Computed values

SrAgBiSe3(010) slab [P21/m], d_slab = 6.3 Å / r2SCAN meta-GGA / E_vac − E_VBM: 4.91 eV
PdSeO3, sheet / AM05 / E_vac − E_VBM: 4.71 eV
Ba2CdAsBi(100) slab [Cmc21], d_slab = 7.1 Å / r2SCAN meta-GGA / E_vac − E_VBM: 3.50 eV
CuGaTe2(11-20) slab [P3m1], d_slab = 8.5 Å / r2SCAN meta-GGA / E_vac − E_VBM: 4.76 eV